Computed values

crystal & space group & system & method & remark & highest zone-center phonon frequency [cm⁻¹] \\
\hline
Al5As4Sb & I-4m2, #119 & - & DFT (PBEsol) & without LO-TO splitting & 374 \\
Fe2CoNi & P2/m, #10 & - & EAM (force field) & without LO-TO splitting & 314 \\
Cd2SSe & R3m, #160 & - & MACE-MPA-0 (machine-learned potential) & without LO-TO splitting & 240 \\
Y2Re4SnGeC2 & Amm2, #38 & - & PET-OMat-S (machine-learned potential) & without LO-TO splitting & 882 \\
YSn3 & Fm-3m, #225 & - & DFT (PBEsol) & without LO-TO splitting & 108 \\
ScHfCu2 & P4/mmm & - & DFT (PBEsol) & without LO-TO splitting & 220 \\
Cu2ZnO4 & I41/amd, #141 & - & DFT (PBEsol) & without LO-TO splitting & 678 \\
KAsO2 & Pbcm, #57 & (100)-plane biaxial strain: -1% & DFT (PBEsol) & without LO-TO splitting & 825 \\